[HSE06] wurtzite AlSb (P63mc), +1.5% biaxial strain in the (0001) plane: computed VBM–CBM gap = 1.38 eV; vs experimental value: unstrained AlSb (cubic, F-43m): band gap 1.62 eV (298 K)